## Ti2MnIn (space group P4/mmm), (110) surface, 6.4 Å thick
PBEsol results
vacuum work function: 4.48 eV

## Cu5In (space group Cmmm), (100) surface, 3.8 Å thick
PBEsol results
vacuum work function: 4.45 eV

## Pt7ZnSi2 (space group I4/mmm), (100) surface, 7.9 Å thick
PBEsol results
vacuum work function: 5.18 eV

## Mg5Pt3 (space group I4/mcm), (101) surface, 4.7 Å thick
N12 results
vacuum work function: 3.47 eV

## Mg2PdAu6 (space group C2/m), (010) surface, 5.9 Å thick
vdW-DF3-opt1 results
vacuum work function: 4.84 eV

## Ag3In (space group Pmmn), (001) surface, 10.2 Å thick
r2SCAN results
vacuum work function: 4.27 eV

## MnCoGa (space group I4mm), (100) surface, 7.4 Å film
PBEsol results
vacuum work function: 4.04 eV

## SrIr4Ga2Ge4 (space group I-42m), (001) surface, 4.5 Å thick
PBEsol results
vacuum work function: 4.83 eV

## Ti2Ni3Cu3 (space group R32), (10-10) surface, 7.8 Å film
LDA results
vacuum work function: 4.41 eV

## CaAuZn3, film, in (100) orientation,, ≈8-Å-thick layer
PBEsol results
vacuum work function: 3.65 eV

## Ti3Zn2O, film, in (001) orientation,, roughly 8 angstroms thick, using the ordered phase's crystallographic axes
HISS results
remark: doubtful: this k-mesh is coarse for a metal
vacuum work function: 3.71 eV

## Y2Sc2CSn2 (space group I4/mmm), (001) surface, 15.5 Å thick
PBEsol results
vacuum work function: 3.28 eV